Calculations on rock-salt FRb (001) (space group Fm3̄m, No. 225) (d_slab = 23.0 Å) with PBE yield an ionization energy of 5.68 eV.